Crystal	Space group	System	Method	Remark	log10 of the equilibrium concentration of dissolved Cl in atoms per host atom at 100 °C	log10 of the equilibrium concentration of dissolved Cl in atoms per host atom at 400 °C	log10 of the equilibrium concentration of dissolved Cl in atoms per host atom at 800 °C
Ti5Si3	P63/mcm	chlorine interstitial (Cl_i), 1 bar Cl2 atmosphere, in the absence of compound formation	PBEsol on rescaled r²SCAN geometries	not checked against measurements; beyond the dilute limit, so only a formal value	20.7	8.9	3.6